formula & symmetry & functional & remark & excess enthalpy over a mechanical mixture of Fm$\bar{3}$m Tl$_{2}$MnBr$_{6}$ and Fm$\bar{3}$m Tl$_{2}$MnCl$_{6}$ [meV per atom] \\
\hline
Tl$_{2}$MnBr$_{4}$Cl$_{2}$ & I4/mmm, tetragonal & PBEsol & doubtful: the cell and its end members may not have kept one structure & -0.677 \\